## baddeleyite-type HfO2, C_O-W_Hf complex, defect charge +2, O site with CN = 3, host d(O–Hf) = 2.04–2.14 Å
r2SCAN meta-GGA results
remark: such values missed their lab check, which had only other elements
initial-state ΔBE(Hf 4f) vs. defect-free crystal (single atom at r = 3.1 Å from defect center): 0.62 eV
initial-state ΔEB(Hf 4f), defective minus perfect crystal, for a single atom 3.2 Å from the defect centre (lower signed value of 2 site types there): 0.27 eV
mean Hf 4f BE shift vs. defect-free bulk in the initial-state approximation (2 atoms 3.2 Å from the defect centre, higher-valued of 2 groups at this distance): 0.66 eV

## tetragonal HfSiO4 (No. 141), B_Si-Y_Hf complex, in the q = 0 charge state
r2SCAN meta-GGA results
remark: such values missed their lab check, which had only other elements
initial-state ΔBE(Hf 4f) vs. defect-free crystal (single atom at r = 3.9 Å from defect center): -0.25 eV
initial-state ΔBE(Hf 4f) vs. defect-free crystal (single atom at r = 5.2 Å from defect center): 0.45 eV